Formula  Case  Method  Remark  q_Ga (IAO, ground state) [e]
overlayer of Al2O3 on (001)-oriented In0.5Ga0.5As terminated by cations  Ga atom (bonded to 2 O at 1.83 to 1.92 Å and 2 As at 2.46 to 2.53 Å; bonded to the added O; 0.6 Å into the In0.5Ga0.5As from the interface) at a Ga dangling bond (backed by two As and one O) with added OH (charge 0; 0.2 Å into the amorphous Al2O3 from the interface) in a stack  HSE06  one small model of the interface; the alloy is an ordered stand-in  0.71